| Crystal | Symmetry | Case | Theory | Remark | Result |
|---|---|---|---|---|---|
| Ir3Ni5 | Cmm2 | - | DFT-PBEsol | - | average DOS within approximately ±0.2 eV of the Fermi level 1.607 states/eV per atom |
| BiSc2InN4 | P4/mmm | +2% biaxial strain in the (001) plane | DFT-PBEsol | - | average DOS within approximately ±0.2 eV of the Fermi level 0.141 states/eV per atom; energy relative to the unstrained structure 10.15 meV/atom; ⟨σ∥⟩ (tension positive) 6.143 GPa |
| AlNbN | P4/nmm | - | optB86b-vdW | - | average DOS within approximately ±0.2 eV of the Fermi level 0.380 states/eV per atom |
| Pt7Ir | Cmmm | -1.5% biaxial strain parallel to (001) | DFT (r2SCAN) | - | average DOS within approximately ±0.2 eV of the Fermi level 1.524 states/eV per atom |
| GaInNAs | R3m | - | WC | - | average DOS within approximately ±0.2 eV of the Fermi level 0.099 states/eV per atom |
| PdAu3 | P-6m2 | - | DFT (LDA) | - | average DOS within approximately ±0.2 eV of the Fermi level 0.413 states/eV per atom; average band velocity magnitude at EF 8.152 10⁵ m/s; Voigt–Reuss–Hill shear modulus 37.01 GPa; Young's modulus (Voigt–Reuss–Hill average) 104.5 GPa; stiffness matrix element C11 272.3 GPa; stiffness matrix element C12 197.6 GPa |
| ordered GdGe0.5Si0.5 | Amm2 | -1.6% biaxial strain parallel to (001) | DFT-PBEsol | - | average DOS within approximately ±0.2 eV of the Fermi level 0.646 states/eV per atom; average band velocity magnitude at EF 3.443 10⁵ m/s; degree of spin polarisation around EF -23.02 %; maximum spin magnetic moment on a single atom 6.895 Bohr magnetons; energy relative to the unstrained structure 7.336 meV/atom; ⟨σ∥⟩ (tension positive) -3.249 GPa |
| ScLa3 | Imm2 | uniaxially strained by -2.4% along [010] | DFT (LDA) | doubtful: the average over energy may be far from the value at the Fermi level itself, and can even change the other way | average DOS within approximately ±0.2 eV of the Fermi level 1.856 states/eV per atom |
| ordered TaAs0.5P0.5 | Imm2 | under uniaxial strain of +4.5% in the [010] direction, other dimensions fixed | DFT (r2SCAN) | doubtful: the average over energy may be far from the value at the Fermi level itself, and can even change the other way | average DOS within approximately ±0.2 eV of the Fermi level 0.131 states/eV per atom |
| Mo2WC3 | P-6m2 | uniaxially strained by +2% along [1-100] | DFT (r2SCAN) | - | average DOS within approximately ±0.2 eV of the Fermi level 0.188 states/eV per atom; energy relative to the unstrained structure 7.569 meV/atom; longitudinal stress in uniaxial tension (+) or compression (−) 11.58 GPa |
| PtCu6 | R-3m | -3% biaxial strain in the (0001) plane, other dimensions held | DFT (r2SCAN) | - | average DOS within approximately ±0.2 eV of the Fermi level 0.299 states/eV per atom; energy relative to the unstrained structure 33.65 meV/atom; ⟨σ∥⟩ (tension positive) -15.64 GPa |
| Hf3N2 | R3m | - | DFT-PBEsol | - | average DOS within approximately ±0.2 eV of the Fermi level 0.588 states/eV per atom |
| GaInNSb | Pmm2 | - | DFT (r2SCAN) | - | average DOS within approximately ±0.2 eV of the Fermi level 0.262 states/eV per atom; average band velocity magnitude at EF 8.048 10⁵ m/s |
| SiTi | I-4m2 | - | DFT-PBE | - | average DOS within approximately ±0.2 eV of the Fermi level 0.407 states/eV per atom |
| CoNiSr2O6 | P4/mmm | -3.6% biaxial strain parallel to (100), zero out-of-plane strain | DFT-PBEsol | - | average DOS within approximately ±0.2 eV of the Fermi level 0.767 states/eV per atom; degree of spin polarisation around EF -74.54 %; maximum spin magnetic moment on a single atom 1.721 Bohr magnetons; energy relative to the unstrained structure 38.02 meV/atom; ⟨σ∥⟩ (tension positive) -16.64 GPa |
| PtRuS4 | Cmmm | - | DFT-PBEsol | - | average DOS within approximately ±0.2 eV of the Fermi level 0.888 states/eV per atom |
| NiCoRuSi6 | P3m1 | +1.5% biaxial strain parallel to (0001) | DFT (r2SCAN) | - | average DOS within approximately ±0.2 eV of the Fermi level 0.349 states/eV per atom |
| Pt3Zn3SnSb | Pmm2 | - | revPBE | - | average DOS within approximately ±0.2 eV of the Fermi level 0.291 states/eV per atom |
| CeCu3GaAl | P2/m | - | DFT (LDA) | doubtful | average DOS within approximately ±0.2 eV of the Fermi level 1.001 states/eV per atom |
| TaC | R-3m | - | DFT (LDA) | - | average DOS within approximately ±0.2 eV of the Fermi level 0.401 states/eV per atom; average band velocity magnitude at EF 2.892 10⁵ m/s |
| IrMgP2 | R3m | - | SCAN | - | average DOS within approximately ±0.2 eV of the Fermi level 0.461 states/eV per atom; average band velocity magnitude at EF 5.139 10⁵ m/s |
| WNbO4 | Cmmm | +3% biaxial strain parallel to (001), zero out-of-plane strain | LAK | - | average DOS within approximately ±0.2 eV of the Fermi level 0.509 states/eV per atom |
| TiCuAl2 | R3m | - | DFT-PBEsol | - | average DOS within approximately ±0.2 eV of the Fermi level 0.580 states/eV per atom; direction-averaged Drude plasma frequency 4.043 eV; Drude plasma frequency for light polarized in the basal plane 4.646 eV; Drude plasma frequency for light polarized along c 2.423 eV; mean ρ0 × λ over crystal directions 15.54 10⁻¹⁶ Ω m²; in-plane ρλ product 12.46 10⁻¹⁶ Ω m² |
| ZrMoN2 | P-6m2 | - | WC | - | average DOS within approximately ±0.2 eV of the Fermi level 0.517 states/eV per atom; average band velocity magnitude at EF 2.703 10⁵ m/s |